Computed values

| formula | system | theory | remark | result |
|---|---|---|---|---|
| hydroxylated m-HfO<sub>2</sub>(-111) slab carrying 2.3 terminal OH and 2.3 bridging OH groups per square nanometre | reaction O-H* + TaF5 → O-TaF4* + HF (first ligand exchange), cell area 1.31 nm² | RPBE//r2SCAN+rVV10 | r2SCAN+rVV10 missed its lab check on barriers; a higher saddle may lie on the way; a lower path may exist | barrier height ΔE‡ referenced to the adsorbed reactant state 1.10 eV; transition-state energy relative to the separated reactants -0.38 eV; reverse activation barrier from an intermediate 0.71 eV; effective barrier with desorption included (largest climb from any state to a later one along the reaction path) 1.31 eV |
| GaN(10-10) passivated with NH<sub>2</sub> on Ga and H on N, one on each top-layer atom | reaction NH2* + N2H4 → NHNH2* + NH3 (surface group's replacement), 0.99 nm² supercell | ωB97M-V//r2SCAN+rVV10 | not checked against measurements; a lower path may exist | forward reaction barrier from the adsorbed state 1.90 eV; transition-state energy relative to the separated reactants 1.35 eV; E<sub>a</sub>,rev (from adsorbed products) 1.75 eV |
| otherwise clean GaAs(110), strained by −1.5% in its plane | reaction CH3* + H* → CH4(g) (recombinative desorption) at two bonded surface atoms (Ga-CH3 and As-H), 1.31 nm² cell | r2SCAN+rVV10 | this method missed its lab check on barriers; a higher saddle may lie on the way | activation energy 1.52 eV; E<sub>a</sub>,rev (from adsorbed products) 1.88 eV |
| hydroxylated (101) face of α-cristobalite (SiO<sub>2</sub>) bearing 4.9 Q³ silanols per nm² | etch step (*O)SiF3 + HF(g) + H2O(g) → *OH + H2O(g) + SiF4(g) (HF breaking the last Si-O back bond, with H2O as the proton's relay), cell area 1.63 nm² | r2SCAN+rVV10 | this method missed its lab check on barriers; a barrierless path may exist; a higher saddle may lie on the way; the saddle covers only a later part of the step; the saddle covers only part of the step | ΔE‡ relative to the adsorbed reactants 0.53 eV; transition-state energy relative to the separated reactants -0.86 eV; E<sub>a</sub>,rev (from adsorbed products) 0.31 eV; effective barrier (largest energy rise from an earlier to a later state along the pathway, including desorption) 1.40 eV |
| clean GaP(110) surface | reaction GaCl3(g) → GaCl2* + Cl* (dissociative adsorption; GaCl2 goes to the P atom and Cl to the Ga atom) at two bonded surface atoms (bare Ga and bare P), cell area 1.25 nm² | r2SCAN+rVV10 | this method missed its lab check on barriers | barrier height ΔE‡ referenced to the adsorbed reactant state 0.83 eV; transition-state energy relative to the separated reactants -1.67 eV; E<sub>a</sub> (reverse) 0.19 eV; effective activation barrier E<sub>eff</sub> (maximum height of any state above any preceding state) 0.83 eV |
| amorphous Si<sub>2</sub>N<sub>2</sub>O with 1.7 × 10¹⁴ NH<sub>2</sub>/cm², 3.4 × 10¹⁴ OH/cm² and 3.4 × 10¹⁴ NH/cm² | etch step (*NH)2(*O)Si(OH) + HF(g) → (*NH)2SiF(OH) + *OH (HF breaking the Si-O back bond, with a neighbouring group of the surface as the proton's relay), Si site with initial bond lengths Si-O 1.62, 1.66 Å and Si-N 1.70, 1.73 Å, breaking the 1.66 Å bond, 1.18 nm² cell | HSE06-D3(BJ)//r2SCAN+rVV10 | r2SCAN+rVV10 missed its lab check on barriers; a higher saddle may lie on the way; its edge-sharing tetrahedra may be unusually reactive; one patch of a glass that a learned potential made; one site of one small amorphous model; the saddle covers only a later part of the step; the surface is metastable, as it has a lower form | ΔE‡ relative to the adsorbed reactants 2.75 eV |
| (0001)-oriented β-Si<sub>3</sub>N<sub>4</sub> covered by NH<sub>2</sub> and NH species at respective areal densities of 6.0 and 6.0 per nm² | etch step (*N)SiF3 + CHF3(g) → *N(CHF2) + SiF4(g) (CHF3 breaking the last Si-N back bond; once the site has reacted with 2 HF), cell area 1.50 nm² | r2SCAN+rVV10 | this method missed its lab check on barriers | ΔE‡ relative to the adsorbed reactants 3.24 eV; transition-state energy relative to the separated reactants 2.79 eV; E<sub>a</sub>,rev (from adsorbed products) 3.63 eV; effective barrier (largest energy rise from an earlier to a later state along the pathway, including desorption) 3.24 eV |
| bare Ge(100) with asymmetric dimers in a p(2×2) arrangement | reaction ZrCl4 → ZrCl3* + Cl* (dissociative adsorption), 1.28 nm² supercell | RPBE//r2SCAN+rVV10 | r2SCAN+rVV10 missed its lab check on barriers | forward reaction barrier from the adsorbed state 0.18 eV; transition-state energy relative to the separated reactants 0.11 eV; energy barrier of the reverse step 0.01 eV |
| Si(110):H (1 H per top Si) | etch step (*Si)(*SiH)SiBr2 + HBr(g) → (*SiH)SiBr3 + *SiH (HBr breaking the Si-Si back bond; once the site has reacted with 1 HBr), cell area 1.25 nm² | HSE06-D3(BJ)//r2SCAN+rVV10 with a ωB97M-V cluster correction | r2SCAN+rVV10 missed its lab check on barriers; a lower path may exist | ΔE‡ relative to the adsorbed reactants 2.04 eV; transition-state energy relative to the separated reactants 1.79 eV; E<sub>a</sub> (reverse) 3.97 eV |
| bare Ge(001)-2×1 surface | reaction Pb (adatom) + Ge (top layer) → Pb (top layer) + Ge (adatom) (an adatom's exchange into the top layer), 2.56 nm² supercell | r2SCAN+rVV10 | not checked against measurements | activation energy 1.18 eV; energy barrier of the reverse step 0.95 eV |
| bare anatase TiO2(101) | ligand transfer O* + MoF6 → O-MoF5* + F*, which hands F to a top Ti atom (originally bonded to 5 O), 1.55 nm² cell | RPBE//r2SCAN+rVV10 | not checked against measurements; a barrierless path may exist; a lower path may exist | intrinsic barrier from the adsorbed state 0.34 eV; transition-state energy relative to the separated reactants 0.64 eV; E<sub>b</sub>,rev 1.27 eV; max_(i<j) (E<sub>j</sub> − E<sub>i</sub>) along the reaction path 0.64 eV |
| fivefold site of ScF<sub>3</sub>(100) | ligand transfer F* + Si(CH3)3(NMe2) → NMe2* + SiF(CH3)3, which hands NMe2 to a top Sc atom (originally bonded to 5 F), 1.62 nm² supercell | HSE06-D3(BJ)//r2SCAN+rVV10 | r2SCAN+rVV10 missed its lab check on barriers | intrinsic barrier from the adsorbed state 1.95 eV; transition-state energy relative to the separated reactants 0.29 eV; reverse activation barrier relative to the adsorbed products 0.74 eV |
| otherwise H-covered 4H-SiC(000-1) | reaction F* + H* → HF(g) (recombinative desorption) at two neighbouring top atoms (C-F and C-H), 0.98 nm² cell | HSE06-D3(BJ)//r2SCAN+rVV10 | r2SCAN+rVV10 missed its lab check on barriers; a spin crossing wasn't calculated; its electronic state is in doubt | activation energy 3.27 eV; activation barrier for the reverse reaction, starting from the adsorbed products 0.84 eV; effective barrier with desorption included (largest climb from any state to a later one along the reaction path) 3.27 eV |
| a-HfOF<sub>2</sub> | ligand transfer F* + SiHCl(CH3)2 → Cl* + SiHF(CH3)2, which hands Cl to a top Hf atom (originally bonded to 6 F), 1.39 nm² supercell | RPBE//r2SCAN+rVV10 | r2SCAN+rVV10 missed its lab check on barriers; a higher saddle may lie on the way; one site of one small amorphous model; the barrier may be largely the molecule's release from another site | intrinsic barrier from the adsorbed state 0.49 eV; transition-state energy relative to the separated reactants 0.89 eV; reverse activation barrier relative to the adsorbed products 0.71 eV |
| Si<sub>0.5</sub>Ge<sub>0.5</sub>(100) 2×1 with a single Cl bonded to each dimer atom | etch step Cl2(g) → Cl (held as an anion, near the surface but with no covalent bond to it) + Cl (on its neighbour Si and a further Ge), with the surface's Si-Ge parted (the first reaction of Cl2 near the Si-Si back bond of (*Ge)(*Si)SiCl2; once the site has reacted with 1 Cl2), 1.22 nm² supercell | HSE06-D3(BJ)//r2SCAN+rVV10 with a ωB97M-V cluster correction | r2SCAN+rVV10 missed its lab check on barriers; a higher saddle may lie on the way; another bond may react more easily; includes the strain of a crowded layer; one random arrangement of the alloy | intrinsic barrier from the adsorbed state 1.13 eV; transition-state energy relative to the separated reactants 0.92 eV; E<sub>b</sub>,rev 0.22 eV; max_(i<j) (E<sub>j</sub> − E<sub>i</sub>) along the reaction path 1.13 eV |
| In-adatom-stabilized clean InN(0001)-(2×2) surface | reaction PH3(g) → PH2* + H* (dissociative adsorption; PH2 goes to the In rest atom and H to the In adatom) at an adatom and the nearest rest atom (bare In and bare In), 1.30 nm² supercell | RPBE//r2SCAN+rVV10 | r2SCAN+rVV10 missed its lab check on barriers; its electronic state is in doubt; the surface has already gained unpaired spins | forward reaction barrier from the adsorbed state 0.72 eV |
| clean InAs(001)-(2×4)β2 | reaction H2S(g) → SH* + H* (dissociative adsorption; SH goes to the In atom and H to the As atom) at a threefold atom at the trench's edge and the dimer atom that it bears (bare In and bare As), 2.96 nm² supercell | r2SCAN+rVV10 | this method missed its lab check on barriers | forward reaction barrier from the adsorbed state 0.67 eV; transition-state energy relative to the separated reactants 0.01 eV; energy barrier of the reverse step 0.92 eV |
| hydroxylated α-Al<sub>2</sub>O<sub>3</sub>(0001) (15.3 bridging OH nm⁻²) | reaction O-H* + BEt3 → O-BEt2* + C2H6 (first ligand exchange), cell area 1.37 nm² | rev-vdW-DF2//r2SCAN+rVV10 | r2SCAN+rVV10 missed its lab check on barriers; a higher saddle may lie on the way; other bonds change too | barrier height ΔE‡ referenced to the adsorbed reactant state 1.53 eV; transition-state energy relative to the separated reactants 0.83 eV; activation barrier for the reverse reaction, starting from the adsorbed products 2.29 eV; effective barrier with desorption included (largest climb from any state to a later one along the reaction path) 1.53 eV |
| ZrO<sub>2</sub> (amorphous) | reaction Zr-O + H2S → Zr-SH + H-O of one molecule with one Zr-O bond, at the bond giving the lowest saddle point located | PBE0-D3(BJ) on r2SCAN+rVV10 geometries | barely checked against measurements; a learned potential made the glass; probably about 0.2 eV too low, to judge by coupled cluster on molecules; the search is unsure in glasses with a metal; the molecule may have easier ways to react; the attacked bond doesn't fully break; includes the molecule's move from another atom, where it may react more easily | activation energy relative to the molecule's lowest-energy state next to the bond 0.24 eV |
| bare Re(0001) surface | etch step CH3F(g) → CH3 (on 3 Re) + F (on 3 Re) (CH3F breaking its C-F bond), 1.05 nm² supercell | RPBE//r2SCAN+rVV10 | not checked against measurements | intrinsic barrier from the adsorbed state 1.20 eV; transition-state energy relative to the separated reactants 1.38 eV; E<sub>b</sub>,rev 2.16 eV; max_(i<j) (E<sub>j</sub> − E<sub>i</sub>) along the reaction path 1.38 eV |
| bare Pt(111) surface | reaction Ti(NMe2)4 → Ti(NMe2)3* + NMe2* (dissociative adsorption), 1.07 nm² supercell | RPBE//r2SCAN+rVV10 | r2SCAN+rVV10 missed its lab check on barriers; a higher saddle may lie on the way; its electronic state is in doubt; other bonds change too; the saddle covers only a later part of the step | forward reaction barrier from the adsorbed state 0.80 eV; transition-state energy relative to the separated reactants 1.44 eV; ΔE‡_overall, largest rise from any state to a subsequent one 1.44 eV |